DFT results

r2SCAN meta-GGA predicts that Sc2Zr2BiAs (space group I4mm) has a V/N of 22.1 Å3/atom.